Compound  System  Functional  Remark  ⁷¹Ga C_Q [MHz]
a-InGaZnO4 model prepared by cooling at 270 K/ps  Ga atom (bonded to 4 O; 3.18 Å from the defect) at interstitial H (charge +1; as a hydroxyl; nearest metals Zn at 2.6 Å, Ga at 2.7 Å, In at 2.7 Å, Zn at 2.7 Å and Zn at 2.8 Å)  LAK on r²SCAN geometries  such values missed their lab check; a learned potential made the glass  -6.7